Task: estimate the transition-state theory on HSE06-D3(BJ)//r2SCAN+rVV10 result for the etch step *GaF + HF(g) → *GaF-F + H (on 1 Sb), where F is shared with Ga (HF splitting its H-F bond; once the site has reacted with 1 HF) on bare GaSb(110) (1.58 nm² cell) (remark: not checked against measurements).
Answer: common logarithm of the rate in s⁻¹ per empty site for crossing the barrier from the gas at 1 Torr and 250 °C 2.8, common logarithm of the rate in s⁻¹ per empty site for crossing the barrier from the gas at 1 Torr and 600 °C 2.8, log base 10 of the per-second reaction rate constant of the adsorbed species at 25 °C 2.1, log base 10 of the per-second reaction rate constant of the adsorbed species at 250 °C 6.7 and log base 10 of the per-second reaction rate constant of the adsorbed species at 600 °C 9.2